Relaxed structures from a DFT study of a Ge dangling bond (backed by three Ge) near the interface of SiO2 on Ge(001)

They can include metastable forms and reference structures, such as a clean host or a free molecule. Learned potentials proposed many of the starting structures, and made any amorphous part.

A reaction's end (ClGe96H4O71Si30, net moment 1 μB), relaxed in r2SCAN:
202
Lattice="11.3532 0 0 0 11.3532 0 -0.0758 -0.4005 28.642" pbc="T T T"
O 11.343 5.69 0.36
O 5.648 11.218 0.359
Ge 9.835 10.101 0.65
Ge 6.947 6.857 0.799
Ge 10.274 4.366 0.853
Ge 6.699 1.113 1.049
Ge 3.654 3.68 1.049
Ge 4.519 10.044 1.041
Ge 2.012 1.839 1.107
Ge 1.14 6.778 1.154
Ge 8.43 5.438 2.146
Ge 11.171 8.56 2.158
Ge 0.051 2.727 2.277
Ge 5.657 8.326 2.305
Ge 8.434 11.257 2.272
Ge 5.461 2.713 2.372
Ge 2.709 5.448 2.431
Ge 2.861 11.279 2.37
Ge 9.9 1.312 3.646
Ge 9.814 6.999 3.573
Ge 1.335 9.82 3.641
Ge 7.028 4.093 3.659
Ge 4.195 6.925 3.698
Ge 7.093 9.76 3.716
Ge 4.223 1.253 3.883
Ge 1.315 4.095 3.873
Ge 8.458 2.695 5.085
Ge 5.637 5.526 5.106
Ge 11.217 5.599 5.102
Ge 8.476 8.342 5.125
Ge 2.748 8.371 5.068
Ge 11.295 11.228 5.089
Ge 2.768 2.674 5.234
Ge 5.669 11.161 5.176
Ge 7.075 1.268 6.549
Ge 9.836 4.148 6.518
Ge 7.032 6.947 6.533
Ge 1.335 6.968 6.524
Ge 4.173 9.758 6.523
Ge 9.892 9.787 6.523
Ge 1.329 1.251 6.574
Ge 4.22 4.122 6.561
Ge 11.267 2.714 7.922
Ge 2.764 5.537 7.94
Ge 5.6 8.351 7.932
Ge 5.632 2.684 7.961
Ge 8.431 5.533 7.961
Ge 11.299 8.384 7.967
Ge 2.761 11.178 7.952
Ge 8.471 11.194 7.955
Ge 9.878 1.29 9.345
Ge 4.192 1.242 9.351
Ge 1.357 4.088 9.358
Ge 7.038 4.11 9.386
Ge 4.186 6.951 9.355
Ge 9.864 6.951 9.372
Ge 1.35 9.796 9.404
Ge 7.006 9.782 9.352
Ge 11.281 -0.096 10.786
Ge 2.769 2.637 10.773
Ge 8.459 2.667 10.773
Ge 5.593 5.525 10.768
Ge 11.277 5.5 10.765
Ge 2.798 8.379 10.777
Ge 8.433 8.38 10.775
Ge 5.592 11.188 10.791
Ge 1.39 6.925 12.127
Ge 7.051 1.235 12.182
Ge 4.224 4.035 12.153
Ge 9.881 4.059 12.201
Ge 6.997 6.967 12.182
Ge 9.825 9.869 12.179
Ge 1.345 1.263 12.264
Ge 4.172 9.793 12.252
Ge 11.278 8.389 13.421
Ge 2.794 5.45 13.501
Ge 8.4 5.485 13.515
Ge 5.678 2.655 13.592
Ge 2.749 -0.156 13.707
Ge 8.389 -0.142 13.701
Ge 11.274 2.663 13.702
Ge 5.599 8.38 13.655
Ge 9.838 6.979 14.743
Ge 4.11 6.933 14.938
Ge 4.225 1.302 15.021
Ge 7.045 4.102 14.998
Ge 1.335 4.189 15.032
Ge 9.807 1.266 15.154
Ge 6.955 9.79 15.171
Ge 1.789 10.196 15.751
Ge 0.27 6.137 16.106
Ge 2.126 7.794 16.086
Ge 3.051 3.016 16.292
Ge 5.431 5.362 16.315
Ge 8.716 8.479 16.255
Ge 8.773 3.092 16.409
H 9.88 4.141 16.53
Ge 5.554 -0.069 16.58
Ge 10.992 10.978 16.57
O 10.061 9.493 16.762
H 2.737 10.776 16.811
O 4.209 4.22 16.897
O 6.714 1.023 17.358
O 6.404 5.78 17.746
O 10.904 6.107 17.734
O 8.322 7.633 17.746
O 2.429 2.335 17.816
O 4.677 10.56 17.964
O 8.38 2.797 18.121
Cl 2.792 7.468 18.119
O 5.807 8.239 18.174
O 11.191 0.096 18.276
Si 6.962 7.135 18.448
Si 7.077 1.978 18.621
O 1.244 4.501 18.73
O 5.87 2.977 18.98
Si 5.227 9.47 19.04
Si 2.193 3.264 19.118
Si 0.109 5.565 19.154
O 8.95 10.563 19.39
Si 10.546 10.755 19.592
O 3.55 3.896 19.693
O 11.117 9.268 19.852
O 6.432 10.074 19.894
O 7.353 1.164 19.981
O 10.316 4.814 20.004
O 0.677 6.795 20.027
O 7.304 7.011 20.044
Si 5.074 3.751 20.134
O 4.157 8.974 20.122
O 1.556 2.399 20.329
Si 7.68 10.969 20.288
O 5.589 5.24 20.403
Si 0.47 8.194 20.798
O 10.828 0.332 20.886
Si 6.874 5.87 21.123
O 9.541 2.604 21.268
Si 9.548 4.223 21.289
O 8.032 4.757 21.259
O 1.861 8.855 21.308
Si 3.406 8.406 21.419
O 3.388 6.775 21.477
O 5.173 3.027 21.583
O 1.674 4.549 21.817
Si 1.62 2.905 21.872
O 7.955 10.728 21.851
Si 10.447 1.457 21.978
O 11.001 7.8 22.145
Si 2.654 5.7 22.455
O 0.383 2.196 22.606
O 6.462 6.382 22.617
O 2.915 2.421 22.691
O 10.302 4.674 22.66
O 4.122 9.041 22.727
Si 4.261 3.289 22.899
O 9.693 0.743 23.224
O 3.845 4.841 23.16
Si 8.208 0.119 23.259
O 1.731 6.598 23.44
O 7.169 1.339 23.451
O 4.864 0.137 23.588
Si 0.344 7.445 23.568
Si 4.332 10.019 23.995
Si 9.906 5.175 24.142
O 8.321 5.38 24.107
Si 7.044 6.34 24.139
O 5.065 2.731 24.163
Si 5.776 1.289 24.261
O 0.636 8.866 24.266
O 7.96 10.404 24.445
O 10.675 6.562 24.45
O 7.505 7.836 24.508
O 2.903 10.242 24.704
O 5.479 9.413 24.979
Si 7.082 9.248 25.156
O 10.207 4.131 25.348
Si 1.62 9.515 25.347
O 6.124 5.742 25.358
O 6.06 1.03 25.842
O 8.283 2.452 26.057
O 0.758 10.565 26.239
O 2.188 8.314 26.275
Si 9.203 3.7 26.547
H 9.667 7.887 26.639
O 7.505 9.224 26.73
Si 6.869 2.08 26.774
Si 6.542 5.009 26.764
O 6.013 3.473 26.857
O 8.175 4.936 26.898
Si 8.679 8.474 27.57
Si 0.808 10.854 27.833
O 9.962 3.254 27.896
Si 2.446 8.351 27.861
O 1.687 0.834 28.08
O 5.953 5.808 28.054
O 7.217 1.498 28.227
O 3.952 8.816 28.193
H 3.94 3.63 28.257
O 2.101 6.907 28.461
O 1.462 9.501 28.505
O 10.756 -0.311 28.61
O 8.12 7.395 28.62

A reaction's end (ClGe96H3O71Si30), relaxed in r2SCAN:
201
Lattice="11.3532 0 0 0 11.3532 0 -0.0758 -0.4005 28.642" pbc="T T T"
O 11.336 5.696 0.371
O 5.644 11.214 0.367
Ge 9.83 10.099 0.673
Ge 6.94 6.862 0.793
Ge 10.274 4.369 0.874
Ge 6.705 1.109 1.04
Ge 3.648 3.689 1.048
Ge 2.007 1.846 1.112
Ge 4.514 10.044 1.054
Ge 1.135 6.782 1.163
Ge 8.433 5.459 2.149
Ge 11.171 8.565 2.173
Ge 0.051 2.731 2.294
Ge 5.654 8.326 2.313
Ge 8.429 11.261 2.287
Ge 5.466 2.722 2.356
Ge 2.705 5.453 2.44
Ge 2.859 11.288 2.375
Ge 9.812 7.009 3.587
Ge 1.331 9.835 3.649
Ge 9.894 1.32 3.658
Ge 7.024 4.108 3.653
Ge 4.187 6.933 3.709
Ge 7.086 9.764 3.726
Ge 4.226 1.267 3.879
Ge 1.314 4.103 3.886
Ge 8.45 2.71 5.087
Ge 5.633 5.532 5.111
Ge 11.214 5.607 5.114
Ge 2.74 8.387 5.075
Ge 8.471 8.35 5.137
Ge 11.293 11.24 5.101
Ge 2.769 2.682 5.24
Ge 5.661 11.171 5.181
Ge 9.824 4.16 6.527
Ge 1.329 6.984 6.531
Ge 7.023 6.954 6.543
Ge 4.16 9.775 6.532
Ge 9.889 9.796 6.529
Ge 1.324 1.268 6.587
Ge 7.068 1.281 6.551
Ge 4.217 4.131 6.569
Ge 11.258 2.733 7.934
Ge 2.762 5.553 7.941
Ge 5.58 8.358 7.933
Ge 5.628 2.695 7.97
Ge 8.422 5.545 7.977
Ge 11.288 8.393 7.978
Ge 2.755 11.198 7.968
Ge 8.468 11.207 7.953
Ge 6.998 9.787 9.332
Ge 4.187 1.265 9.372
Ge 9.864 1.305 9.35
Ge 1.345 4.124 9.361
Ge 7.028 4.12 9.402
Ge 4.179 6.955 9.372
Ge 9.854 6.96 9.39
Ge 1.341 9.807 9.408
Ge 11.266 -0.086 10.783
Ge 2.76 2.688 10.777
Ge 8.448 2.681 10.789
Ge 5.586 5.532 10.797
Ge 11.283 5.526 10.793
Ge 2.781 8.384 10.783
Ge 8.395 8.391 10.769
Ge 5.605 11.192 10.781
Ge 9.773 9.881 12.146
Ge 1.335 1.3 12.232
Ge 7.03 1.251 12.194
Ge 4.191 4.08 12.204
Ge 9.878 4.071 12.21
Ge 1.36 6.973 12.171
Ge 6.987 6.973 12.212
Ge 4.184 9.794 12.226
Ge 11.225 8.466 13.437
Ge 8.414 5.496 13.546
Ge 2.739 -0.15 13.627
Ge 5.619 2.625 13.613
Ge 2.781 5.523 13.579
Ge 8.401 -0.112 13.704
Ge 11.272 2.671 13.707
Ge 5.579 8.388 13.682
Ge 9.87 6.981 14.797
Ge 7.072 4.036 14.992
Ge 1.281 9.769 14.973
Ge 4.157 1.241 15.057
Ge 1.326 4.187 15.054
Ge 4.175 6.928 15.075
Ge 6.972 9.8 15.143
Ge 9.854 1.252 15.189
Ge 2.156 7.823 16.126
Ge 0.312 6.13 16.171
Ge 3.027 2.993 16.31
Ge 5.493 5.28 16.334
Ge 8.685 8.472 16.275
Ge 8.79 3.055 16.442
Ge 11.045 10.877 16.518
Ge 5.544 -0.109 16.558
H 9.864 4.133 16.59
O 4.195 4.206 16.879
O 9.971 9.521 16.856
O 6.631 1.084 17.288
O 6.476 5.667 17.77
O 10.861 6.107 17.762
O 8.208 7.692 17.77
O 2.425 2.341 17.852
O 4.701 10.493 17.937
O 8.36 2.742 18.144
Cl 2.325 8.56 18.134
O 0.07 -0.046 18.206
O 5.607 8.019 18.217
Si 6.906 7.067 18.475
Si 7.01 1.969 18.595
O 1.208 4.497 18.735
O 5.846 3.012 18.963
Si 5.25 9.39 19.001
Si 2.195 3.292 19.137
Si 0.093 5.577 19.177
O 9.062 10.787 19.297
Si 10.658 10.776 19.541
O 6.649 9.894 19.605
O 3.543 3.989 19.656
O 7.187 1.088 19.93
O 11.034 9.255 19.934
O 0.731 6.811 19.993
Si 5.049 3.765 20.127
O 10.308 4.857 20.056
O 7.307 6.969 20.061
O 4.276 9.061 20.231
Si 7.715 10.937 20.16
O 1.618 2.433 20.377
O 5.587 5.229 20.465
O 10.986 0.392 20.797
Si 0.495 8.19 20.799
O 9.559 2.588 21.228
Si 6.883 5.853 21.165
Si 9.548 4.207 21.317
O 8.027 4.725 21.308
O 1.891 8.882 21.258
Si 3.432 8.432 21.443
O 5.099 2.977 21.543
O 3.411 6.801 21.481
O 7.93 10.662 21.73
Si 10.493 1.444 21.915
Si 1.634 2.933 21.923
O 1.699 4.577 21.858
O 11.074 7.743 22.156
Si 2.705 5.72 22.475
O 0.376 2.214 22.613
O 10.301 4.632 22.696
O 6.489 6.383 22.656
O 2.898 2.452 22.792
O 4.077 9.031 22.801
Si 4.276 3.287 22.906
Si 8.213 0.056 23.136
O 9.71 0.65 23.091
O 3.906 4.853 23.151
O 7.196 1.293 23.356
O 1.81 6.614 23.488
O 4.867 0.142 23.572
Si 0.404 7.432 23.592
Si 4.327 10.042 24.032
O 5.147 2.734 24.129
Si 5.828 1.275 24.209
Si 9.936 5.168 24.173
O 8.354 5.395 24.15
Si 7.056 6.324 24.184
O 0.669 8.874 24.261
O 7.964 10.356 24.332
O 10.734 6.543 24.464
O 7.488 7.817 24.586
O 2.91 10.291 24.762
O 5.488 9.445 25.003
Si 7.092 9.269 25.15
O 10.236 4.136 25.388
O 6.132 5.696 25.382
Si 1.624 9.533 25.365
O 6.128 1.004 25.784
O 8.32 2.439 26.053
O 2.189 8.324 26.285
O 0.734 10.561 26.256
Si 9.223 3.688 26.572
H 9.676 7.924 26.647
O 7.558 9.332 26.709
Si 6.905 2.043 26.754
Si 6.547 4.965 26.789
O 6.031 3.423 26.861
O 8.18 4.907 26.931
Si 8.676 8.514 27.562
Si 0.797 10.856 27.849
O 9.97 3.235 27.924
Si 2.442 8.353 27.873
O 1.675 0.839 28.087
O 5.942 5.744 28.085
O 7.244 1.44 28.2
O 3.95 8.809 28.209
H 3.916 3.646 28.254
O 2.089 6.909 28.464
O 8.051 7.415 28.547
O 1.462 9.505 28.517
O 10.752 -0.312 28.635
